Computed values

Within DD-PBE0 on HSE06 geometries, a hydrogen–manganese defect pair (H_{i}–Mn_{Ga}) in α-gallium nitride (charge 0, spin 5/2, about C3v symmetry, nucleus: Ga with 4 N at 1.93 to 2.00 Å, 2.73 Å from the atom with the most spin, mean of 3 alike) is found to have an e²qQ/h for ⁶⁹Ga of 11.8 MHz and a Voronoi spin population of the atom of 0.006 electrons.